Simulation summary

r²SCAN+rVV10 gives the (112) surface plane of ZnBeTe2 (P-4m2) an E_vac − E_VBM of 5.45 eV.